Simulation summary

WSSe, sheet, +2.4% biaxial strain in its plane | DFT-PBEsol | energy difference ΔE with respect to the unstrained lattice: 16.80 meV/atom | average in-plane stress (tensile positive): 3.675 N/m
ordered Ta0.5Nb0.5Ru (P4/mmm, No. 123), +1.5% biaxial strain parallel to (001) | DFT-PBEsol (remark: doubtful) | energy difference ΔE with respect to the unstrained lattice: 6.352 meV/atom